Simulation summary

| Crystal | System | Method | Remark | Result |
|---|---|---|---|---|
| substrate-free Hf0.5Zr0.5O2 film with a thickness of 8 cation layers, cut parallel to the (110) plane of the polar Pca21 crystal | polar c axis, alternating Hf and Zr planes, 3 O adsorbed as peroxide on each surface per 37 Å² cell | r²SCAN+rVV10 | not checked against measurements; the k-mesh can miss a band edge | ionisation energy (face with the higher vacuum level) 7.51 eV; ionisation energy (face with the lower vacuum level) 7.10 eV; electron affinity (face with the higher vacuum level) 4.78 eV; electron affinity (face with the lower vacuum level) 4.37 eV; calculated band gap (counting any surface states) 2.74 eV |
| free-standing (210)-cut slab of Pbca TiO2 (brookite) containing 4 layers of metal atoms | 9.2 x 5.4 x 5.1 Å reference cell for hkl, uncovered surfaces | one-shot HSE06 on r²SCAN+rVV10 orbitals and geometries | this method missed its lab check; the k-mesh can miss a band edge | ionisation energy (from the bulk band edge, mean of both faces) 8.21 eV |
| freestanding (111)-oriented film of R3-phase HfO2 (5 cation layers thick) | indexed on a 5.1 × 5.1 × 5.1 Å cell, with 2 H2O taken up on each face per 44 Å² cell, faces named by its polarization as cut | one-shot HSE06 on r²SCAN+rVV10 orbitals and geometries | not checked against measurements; the film left that phase as it relaxed, and what it became depends on the search; sensitive to the arrangement of H; the k-mesh can miss a band edge | ionisation energy (polarization's positive face) 7.60 eV; ionisation energy (polarization's negative face) 7.60 eV; electron affinity (polarization's positive face) 1.27 eV; electron affinity (polarization's negative face) 1.27 eV; calculated band gap (counting any surface states) 6.33 eV |
| a free-standing (001) film of 6 cation layers cut from β (C2/m) Ga2O3 | indexed on a 12.2 × 3.0 × 5.8 Å cell, 2×1 cell, with 2 HCl taken up on each face per 37 Å² cell | one-shot HSE06 on r²SCAN+rVV10 orbitals and geometries | this method missed its lab check; sensitive to the arrangement of H; the k-mesh can miss a band edge | ionisation energy (from the bulk band edge, mean of both faces) 8.96 eV |
| freestanding corundum-type Al2O3 (α phase, R-3c) nanosheet with (01-12) faces and a thickness of 10 cation layers | 4.8 x 4.8 x 13.0 Å reference cell for hkl, uncovered surfaces | one-shot HSE06 on r²SCAN+rVV10 orbitals and geometries | this method missed its lab check; the k-mesh can miss a band edge | ionisation energy (from the bulk band edge, mean of both faces) 8.14 eV |
| substrate-free ZrO2 film with a thickness of 6 cation layers, cut parallel to the (010) plane of the polar Pca21 crystal | polarization along c, chlorine substituted for oxygen 2:1 on both surfaces, 1 O replaced per surface per 27 Å² cell | one-shot HSE06 on r²SCAN+rVV10 orbitals and geometries | this method missed its lab check; the k-mesh can miss a band edge | ionisation energy (from the bulk band edge, mean of both faces) 9.66 eV |
| 7-cation-layer free-standing (110) slab of NaCl-type ZnO (Fm-3m) | before adsorption | r²SCAN+rVV10 | the same calculation in HSE06 missed its lab check; it may have no barrier to the lower form; only metastable; the k-mesh can miss a band edge | ionisation energy (from the bulk band edge, mean of both faces) 5.71 eV |
| freestanding (-111)-oriented monoclinic HfO2 (P21/c) thin film with a thickness of 6 cation layers | Hf-site Lu doping in the outermost metal layer, 2 Lu and 1 vacant O site per 44 Å² of film, uncapped | r²SCAN+rVV10 | not checked against measurements; the k-mesh can miss a band edge; 4f levels left out | ionisation energy (face near the dopants) 5.95 eV; ionisation energy (far face) 6.84 eV; electron affinity (face near the dopants) 1.89 eV; electron affinity (far face) 2.78 eV; calculated band gap (counting any surface states) 4.06 eV |